DFT results

When Ag-site Nb in alpha′-Ag3In (space group Pm-3m) (1 out of 24) is calculated with HSE06, the density of states within about 0.4 eV of the Fermi energy is 0.267 states/eV per atom.